alpha-Al2O3, Hf–O complex (Hf_Al–O_i), charge +2, C1 symmetry, atom: the defect's O, with 1 O, 1 Al and 1 Hf as neighbours
functional: r²SCAN
ωE (stiffest axis, all other atoms clamped): 777 1/cm
Einstein-oscillator wavenumber ν̃_E for one atom vibrating along its second-stiffest axis in an otherwise rigid lattice: 600 1/cm
single-atom vibrational frequency in the softest direction with all other atoms frozen: 418 1/cm

hydroxylated monoclinic HfO2(-111) surface bearing 2.3 terminal OH and 2.3 bridging OH per nm², reaction O-InMe2* + H2O → O-InMe(OH)* + CH4 (co-reactant's ligand exchange; following O-H* + InMe3 → O-InMe2* + CH4; the grafted In is bonded to one O and one OH of the surface), 1.31 nm² supercell
functional: HSE06-D3(BJ)//r2SCAN+rVV10
remark: not checked against measurements
E_ads before reaction (negative = bound): -1.31 eV
reaction energy from separated reactants to separated products: -1.48 eV
energy of reaction with all products still adsorbed, relative to the isolated reactants: -1.79 eV
ΔE_des (gaseous product): 0.31 eV

baddeleyite (ZrO2), Zr-site Rh, charge +1, spin 1, about C1 symmetry, nucleus: O with 1 Rh at 1.82 Å and 2 Zr at 2.37 to 2.43 Å, 1.82 Å from the atom with the most spin
functional: HSE06
p-orbital spin population in the atom's PAW sphere: 0.431 electrons

p(2×2)-reconstructed Ge(100) slab (initially adsorbate-free, tilted dimers) with O added at a surface density of 3.1 nm⁻², recoil ejection of O from the surface, 1.28 nm² slab at 0 K, O launched at 7.963 eV along the outward normal from 0.13 Å below the top atom, 2 bonds to substrate Ge, single run
functional: r2SCAN molecular dynamics
site-projected magnetic moment of the O (atomic spheres) at 5.55 fs: 0.00 μB
site-projected magnetic moment of the O (atomic spheres) at 11.51 fs: 0.00 μB
site-projected magnetic moment of the O (atomic spheres) at 17.35 fs: 0.00 μB
site-projected magnetic moment of the O (atomic spheres) at 26.32 fs: 0.80 μB
site-projected magnetic moment of the O (atomic spheres) at 37.54 fs: 1.13 μB
site-projected magnetic moment of the O (atomic spheres) at 50.85 fs: 1.21 μB

alpha-quartz SiO2 (space group P3221), Al on Si's site next to Al on Si's site, in its lowest form at each charge
functional: HSE06
remark: not checked against measurements
transition level ε(0/−) measured from the VBM: 1.15 eV
rate of change with pressure of ET − EV for the (0/-1) level: -39 meV/GPa
pressure coefficient of EC − ε(0/-1): 144 meV/GPa

amorphous InGaZnO4 of low density (5.53 g/cm³), Zn atom (neighbours O at 1.89, 2.00 and 2.00 Å; H at 1.66 Å; nearest metal Zn at 2.79 Å; 1.66 Å from the defect) at two interstitial H from a split H2 (charge 0; as one H on metal and a hydroxyl; the metals nearest to either H are Zn at 1.7 Å, Zn at 1.7 Å, Zn at 2.3 Å, Ga at 2.4 Å and Ga at 2.6 Å)
functional: r²SCAN
remark: such values missed their lab check; a learned potential made the glass
⁶⁷Zn quadrupole coupling constant (C_Q): -13.0 MHz
EFG asymmetry parameter η: 0.39

Ce-substituted HfO2 (monoclinic, P21/c) with a Ce cation fraction of 6.25%, coherent with the (001) plane of the polar phase at +3% biaxial strain, in its own most stable orientation, one SQS supercell (Hf30Ce2O64)
functional: PBEsol
remark: not checked against measurements
relative energy with respect to the ferroelectric Pca2_1 film: -110.6 meV per formula unit

otherwise H-covered Si(001)-2×1, band of the antisymmetric deformation of SiH3 bonded to Ge (2 modes per cell) at the reacting site after the step SiH3CH3(g) → SiH3* + CH3* (at the two atoms of one dimer (bare Si and bare Ge)), 2.4 nm² cell
functional: PBEsol
remark: not checked against measurements; the product may have lower forms; rough, from few k-points
IIR per cell (in-plane, x + y): 130 km/mol